| Formula | Theory | Result |
|---|---|---|
| 10 µm of 3C-AlGaN2, doped to 1e16 cm⁻³ | PBE bands corrected to HSE06 with PBE electron-phonon scattering, in energy-diffusion and device equations | voltage at breakdown 1990 V |
| 10 um, 5E16/cm3 doped 2H-C drift region | Quantum ESPRESSO (PBE) | voltage at breakdown 741 V; maximum field strength at breakdown 4.87 MV/cm; impact ionization (II) threshold for holes 6.40 eV |